Calculated properties

Formula & System & Functional & Remark & Result \\
\hline
aqueous-phase reaction in which H2SO5 oxidizes the Ge-H bond of a GeH(SiH3)2-H cluster used to model SiGe & one-step oxidation mechanism, with 3 additional explicit waters, etchant as a preformed complex at 1 M & r2SCAN-D4/SMD//B3LYP-D4 & this method missed its lab check & ΔG(separated reactants → reactant complex) at 25 °C 35.5 kJ mol⁻¹; relative Gibbs energy of the TS referenced to separated reactants (Ge-O forms, H-O forms, Ge-H breaks, O-O breaks, H transfers, 25 °C) 71.0 kJ mol⁻¹; free energy of the product complex with respect to the isolated reactants at 25 °C -340.4 kJ mol⁻¹ \\
the aqueous oxidation of the Si-H bond of SiH3-H by ClO⁻ & 3 further explicit waters, etchant at 1 mol/L, multistep oxidation & PBE0-D3(BJ)/SMD//B3LYP-D4 & this method missed its lab check & ΔG(separated reactants → reactant complex) at 25 °C 35.6 kJ mol⁻¹; Gibbs free energy of the intermediate (adduct) relative to the separated reactants at 25 °C 50.5 kJ mol⁻¹; relative Gibbs free energy of transition state 2 vs. separated reactants, H–O bond forming, Si–H and O–Cl bonds breaking, at 25 °C 75.2 kJ mol⁻¹; free energy of the product complex with respect to the isolated reactants at 25 °C -372.9 kJ mol⁻¹ \\
the aqueous cleavage of the Si-Si bond of SiH(SiH3)2-SiH3 (a cluster model of silicon) by F⁻ & no further explicit waters, etchant at 1 mol/L, associative path & LC-ωPBE-D3(BJ)/SMD//B3LYP-D4 & this method missed its lab check; with so few waters the separated reactants lie too high, so the etchant seems too reactive & ΔG(separated reactants → reactant complex) at 25 °C 8.2 kJ mol⁻¹; free energy of the Si–F bond-forming transition state TS1 relative to the isolated reactants at 25 °C 11.4 kJ mol⁻¹; Gibbs free energy of the intermediate (adduct) relative to the separated reactants at 25 °C -8.3 kJ mol⁻¹; free energy of the product complex with respect to the isolated reactants at 25 °C 53.3 kJ mol⁻¹ \\
the aqueous cleavage of the Ti-N bond of Ti(OOH)(OH)2-NHTi(OH)3 (a cluster model of titanium nitride in peroxide) by F⁻ & 3 further explicit waters, etchant at 1 mol/L, a path on which the metal first binds the new group & ωB97M-V/C-PCM//B3LYP-D4 & this method missed its lab check; includes the metal's uptake of water; the metal may hold too few waters; forms with a further bridge, which can be much lower, were left out & ΔG(separated reactants → reactant complex) at 25 °C -7.0 kJ mol⁻¹; free energy of the Ti–F bond-forming transition state TS1 relative to the isolated reactants at 25 °C 8.6 kJ mol⁻¹; free energy at 25 °C of the intermediate with the bond unbroken and a new non-aqua ligand on the metal centre, relative to the isolated reactants -47.1 kJ mol⁻¹; ΔG‡(TS2) with respect to the separated reactants for Ti–N bond scission at 25 °C -27.3 kJ mol⁻¹; free energy of the product complex with respect to the isolated reactants at 25 °C -125.9 kJ mol⁻¹ \\
Si-H oxidation in Si(SiH3)(OH)2-H by H2O2 with NH3 in water (Si cluster model) & 3 extra explicit H2O, preassociated etchant at 1 mol/L, multistep oxidation & ωB97M-V/SMD//B3LYP-D4 & this method missed its lab check & ΔG(separated reactants → reactant complex) at 25 °C 25.6 kJ mol⁻¹; free energy of the Si–O bond-forming transition state TS1 relative to the isolated reactants at 25 °C 52.4 kJ mol⁻¹; Gibbs free energy of the intermediate (adduct) relative to the separated reactants at 25 °C 27.3 kJ mol⁻¹; G(TS2) − G(separated reactants) for H–O bond making, Si–H and O–O bond breaking and H transfer at 25 °C 76.8 kJ mol⁻¹; free energy of the product complex with respect to the isolated reactants at 25 °C -427.6 kJ mol⁻¹ \\
acid attack by aqueous H3O⁺ on SiH3-OH that hydrolyzes its Si-O bond & explicit solvation by 3 further H2O, 1 mol dm⁻³ etchant, by an associative mechanism & DLPNO-CCSD(T)/CBS//B3LYP-D4 plus ωB97M-V/SMD solvation & this method missed its lab check; probably too high, as the hydronium must stay beside the bond & ΔG(separated reactants → reactant complex) at 25 °C 27.2 kJ mol⁻¹; Gibbs free energy of the intermediate (adduct) relative to the separated reactants at 25 °C 48.4 kJ mol⁻¹; free energy of the product complex with respect to the isolated reactants at 25 °C 27.6 kJ mol⁻¹ \\
the aqueous cleavage of the Si-N bond of SiF3-N(SiH3)2 (a cluster model of silicon nitride) by water (helped by acetic acid) & 3 further explicit waters, etchant at 1 mol/L, associative path & ωB97M-V/SMD//B3LYP-D4 & this method missed its lab check & ΔG(separated reactants → reactant complex) at 25 °C 26.2 kJ mol⁻¹; free energy of the Si–O bond-forming transition state TS1 relative to the isolated reactants at 25 °C 35.0 kJ mol⁻¹; relative Gibbs energy of intermediate 1 (adduct, 25 °C, separated reactants = 0) 5.5 kJ mol⁻¹; G(INT2, adduct) − G(separated reactants) at 25 °C 5.7 kJ mol⁻¹; free energy of the H-transfer transition state TS3 relative to the isolated reactants at 25 °C 25.5 kJ mol⁻¹; free energy of adduct intermediate IM3 with respect to the isolated reactants at 25 °C 5.4 kJ mol⁻¹ \\
the aqueous cleavage of the Si-N bond of SiF3-NHSi(OH)3 (a cluster model of silicon nitride) by F⁻ & 3 further explicit waters, etchant at 1 mol/L, associative path & PBE0-D3(BJ)/SMD//B3LYP-D4 & this method missed its lab check & ΔG(separated reactants → reactant complex) at 25 °C 4.8 kJ mol⁻¹; free energy of the Si–F bond-forming transition state TS1 relative to the isolated reactants at 25 °C 15.8 kJ mol⁻¹; relative Gibbs energy of intermediate 1 (adduct, 25 °C, separated reactants = 0) -33.1 kJ mol⁻¹; Gibbs free energy of TS2 (Si–O bond formation) relative to the separated reactants at 25 °C 6.4 kJ mol⁻¹; G(INT2, adduct) − G(separated reactants) at 25 °C 3.6 kJ mol⁻¹; TS3 Gibbs energy vs. free reactants (2 H transfers, 25 °C) 11.1 kJ mol⁻¹ \\